- a free-standing (001) film of 6 cation layers cut from polar orthorhombic (Pca21) Hf0.5Zr0.5O2, polar axis c, Hf and Zr in alternate planes, with 2 NH3 taken up on each face per 26 Å² cell, faces named by its polarization as cut: HSE06 on r2SCAN+rVV10 geometries (remark: not checked against measurements; the film left that phase as it relaxed, and what it became depends on the search; sensitive to the arrangement of H; the k-mesh can miss a band edge) ionisation energy (polarization's positive face) 5.00 eV, ionisation energy (polarization's negative face) 5.01 eV
- slab model of the cubic ZrO2 (111) surface (Fm-3m, free-standing, 5 cation layers), with 2 × (O replaced by 2 F) on each face per 45 Å² cell: r2SCAN+rVV10 (remark: not checked against measurements; the film left that phase as it relaxed, and what it became depends on the search; the k-mesh can miss a band edge) ionisation energy (mean of both faces) 9.27 eV, electron affinity (mean of both faces) 4.46 eV, calculated band gap (counting any surface states) 4.81 eV
- freestanding (111)-oriented HfO2 thin film 2 cation layers thick, cut from the ferroelectric orthorhombic Pca2_1 phase, polar axis c, with 4 × (O replaced by 2 F) on each face per 45 Å² cell: one-shot HSE06 on r2SCAN+rVV10 orbitals and geometries (remark: not checked against measurements; it may have no barrier to the lower form; only metastable; the k-mesh can miss a band edge) ionisation energy (polarization's positive face) 10.32 eV, ionisation energy (polarization's negative face) 10.73 eV, electron affinity (polarization's positive face) 4.03 eV, electron affinity (polarization's negative face) 4.44 eV, calculated band gap (counting any surface states) 6.29 eV